Simulation summary

Calculations on F adatom on Co/Si-terminated CoSi2(110) with rev-vdW-DF2 (remark: this method missed its lab check) yield an energy of adsorption (negative = exothermic) of -5.08 eV and an energy of formation from HF(g) and H2(g) of -1.18 eV. Calculations on Si incorporated on the Ga sublattice neighboring Cd incorporated on the Ga sublattice in gallium phosphide (GaP) (charge 0, Cs symmetry, local vibrational mode: the 3rd highest of 3) with r2SCAN yield a mode kinetic energy fraction on the defect Si of 0.54, a kinetic energy fraction of the mode localized on the larger contributor of the 2 P neighbors at 2.30 Å from the defect Si of 0.19, a mode KE fraction on one P at 2.30 Å from defect Si (lower of 2 values) of 0.18, a fraction of the mode's kinetic energy on a P atom 2.24 Å from the defect's Si atom of 0.02 and an angular deviation from ⟨110⟩ of the motion of the silicon atom in the defect of 0 degrees.